Simulation summary

Crystal  Symmetry  System  Method  Remark  Result
FeGe2C6P6  P-31m, #162  -  r2SCAN+rVV10  -  S-wave velocity of the polycrystalline material 2.340 km/s; Debye temperature derived from elastic moduli 291.6 K
Ce2AgAuSi2  P3m1, #156  -  GGA-PBEsol  -  formation energy -0.58 eV per atom
SrB2S4  Cccm  -  r2SCAN meta-GGA  -  Hill-averaged shear modulus G_H 28.74 GPa; VRH Young's modulus 71.99 GPa; relative total energy (R-3 phase taken as zero) -8.63 meV per atom; isotropic Poisson ratio (VRH) 0.253; isotropic aggregate V_P 5.498 km/s
Zr4AsSe5  C2/m  +1.2% biaxial strain in the (001) plane  GGA-PBEsol  -  D(E) averaged from about 0.2 eV below to about 0.2 eV above E_F 0.414 states/eV per atom; energy relative to the unstrained structure 3.006 meV per atom; mean biaxial stress (tension positive) 1.705 GPa
CrV2WN4  P-6m2, #187  P-6m2 site ordering, fraction of unlike pairs = 18%  MS0  -  D(E) averaged from about 0.4 eV below to about 0.4 eV above E_F 0.533 states/eV per atom
BeCdHgSe3  P3m1  -1% biaxial strain in the (0001) plane  WC  -  calculated minimum direct energy gap 0.168 eV
Mn2CoAl3  P4/mmm  -  DFT-LDA  doubtful: it relaxed to a cell whose proportions differ from the given one's by over 8%  formation energy -0.34 eV per atom
LuCoAl4  Cmcm  -  WC  doubtful: it includes the strain energy of another functional's geometry  formation energy -0.49 eV per atom